Formula  System  Method  Remark  Result
perovskite-type BaTiO<sub>3</sub> in which zirconium replaces 6 of the titanium atoms in 8 formula units  single SQS, zero stress, space group P4mm  DD-PBE0 on r2SCAN+rVV10 geometries  not checked against measurements; its symmetry isn't settled  calculated band gap 4.51 eV
rutile TiO<sub>2</sub>  (110) film strained 25% of the way to the lattice of SnO2, space group Ima2  DFT (PBEsol)  not checked against measurements  calculated band gap 1.97 eV
Ni-doped antipolar orthorhombic Pbca ZrO<sub>2</sub> with 6.25% Ni on the cation sites and 3.12% charge-compensating O vacancies on the O sites  zero pressure, one Zr<sub>30</sub>Ni<sub>2</sub>O<sub>62</sub> SQS  HSE06 on r2SCAN+rVV10 geometries  not checked against measurements  calculated band gap (counting any defect levels) 4.42 eV
rutile TiO<sub>2</sub> supercell (8 formula units) with 1 Al substituting for Ti and 1 F for O  lowest-energy config. found, (110) film strained to match IrO<sub>2</sub>, s.g. Cm  HSE06 on r2SCAN+rVV10 geometries  not checked against measurements  calculated band gap 3.77 eV
layered hexagonal polymorph of AlN with its layers kept planar  on a wurtzite-phase (0001) template at -2% epitaxial strain  r2SCAN+rVV10  the same calculation in HSE06 missed its lab check  calculated band gap 4.44 eV
antiparallel bilayer of MoSe2 in AbA CbC stacking  stacking listed bottom to top, anions in uppercase  HSE06 on r2SCAN+rVV10 geometries  not checked against measurements  calculated band gap 1.81 eV
orthorhombic antipolar ZrO<sub>2</sub> (space group No. 61, Pbca) containing indium on 12.5% and tantalum on 12.5% of its cation sites  zero pressure, one Zr<sub>24</sub>In<sub>4</sub>Ta<sub>4</sub>O<sub>64</sub> SQS  DFT (r2SCAN)  not checked against measurements  calculated band gap (counting any defect levels) 4.02 eV
Pbcn-phase Hf<sub>0.5</sub>Zr<sub>0.5</sub>O<sub>2</sub> with Sc and Ta substituting 6.25% and 6.25% of the cations, respectively  zero pressure, one Hf<sub>14</sub>Zr<sub>14</sub>Sc<sub>2</sub>Ta<sub>2</sub>O<sub>64</sub> SQS  HSE06 on r2SCAN+rVV10 geometries  not checked against measurements  calculated band gap (counting any defect levels) 5.83 eV
wurtzite AlN with hafnium substituted on 18.8% of cation sites and a compensating cation-vacancy concentration of 6.25% of cation sites  zero pressure, one Al<sub>36</sub>Hf<sub>9</sub>N<sub>48</sub> SQS  HSE06 on r2SCAN+rVV10 geometries  this method missed its lab check  calculated band gap (counting any defect levels) 3.73 eV
monoclinic (P21/c) ZrO2 with Ga on 6.25% of the cation sites and compensating vacancies on 1.56% of the O sites  clamped to the polar phase's (111) plane at +2% biaxial strain, in its own lowest orientation, one quasi-random Zr30Ga2O63 cell  HSE06 on r2SCAN+rVV10 geometries  not checked against measurements  calculated band gap (counting any defect levels) 5.22 eV
polar Pca2₁ phase of Hf<sub>0.5</sub>Zr<sub>0.5</sub>O<sub>2</sub> with 12.5 cat.% La and compensating vacancies on 3.12% of O sites  (111) film, biaxial strain ε = 0%, one quasi-random cation arrangement in a Hf<sub>14</sub>Zr<sub>14</sub>La<sub>4</sub>O<sub>62</sub> cell  DFT (r2SCAN)  not checked against measurements  calculated band gap (counting any defect levels) 4.22 eV
vacancy-compensated N-doped ZrO<sub>2</sub> (monoclinic, P21/c) with 3.12% N on anion sites and 1.56% vacancies on O sites  Zr<sub>32</sub>O<sub>61</sub>N<sub>2</sub> supercell in its lowest-energy orientation, clamped to the +2% biaxially strained (001) plane of the polar phase  HSE06 on r2SCAN+rVV10 geometries  not checked against measurements  calculated band gap (counting any defect levels) 4.77 eV